ZrTaV4 (Cm)
functional: hybrid DFT (HSE06)
N(E) within ~0.4 eV of E_F: 1.181 states/eV per atom

CBr4 (C2/c)
functional: HSE06+D3
calculated VBM–CBM gap: 4.40 eV

AgPd2Zn (P4/mmm), started as Cmmm
functional: r2SCAN+SOC
formation energy: -0.31 eV atom⁻¹

Gd2B3C2 (Cmmm), uniaxial strain ∥ [001]: +1.5%
functional: HSEsol
N(E) within ~0.2 eV of E_F: 0.218 states/eV per atom
spin polarization near the Fermi level: 10.70 %
largest on-site spin moment: 7.064 μB

C16Co2F24Se8 (P-1)
functional: r2SCAN+rVV10
remark: doubtful
unit cell dimension a: 8.005 Å
c: 9.815 Å

Be3Zn3S4Te2 (P3m1), -1.5% (0001) biaxial strain
functional: WC
calculated minimum direct band gap: 1.265 eV

V7Ir (Im-3m)
functional: DFT (PBEsol)
V/N: 13.0 A^3/atom

ordered Mg0.5Cd0.5Te (P4/mmm)
functional: DFT-LDA
V/N: 25.7 A^3/atom

Co6CuAg (Pmm2), at 5 GPa
functional: DFT (r2SCAN)
unit cell dimension a: 4.085 Å
b-axis length: 5.129 Å
c: 4.367 Å
ρ_calc: 9.528 g/cm3
average distance from each atom to its closest neighbor: 2.439 Å
shortest center-to-vertex distance in the Co coordination polyhedron: 2.381 Å

InGa3Al2As2Sb4 (P1), P1 configuration, 36% heteroatomic pairs
functional: DFT (PBEsol)
V/N: 27.6 A^3/atom

ZrCoNiZn (F222)
functional: WC
N(E) within ~0.2 eV of E_F: 0.673 states/eV per atom
⟨v_F⟩: 3.157 10⁵ m/s

Mg2LaTaO6 (C2/m)
functional: DFT (r2SCAN)
formation energy: -3.14 eV atom⁻¹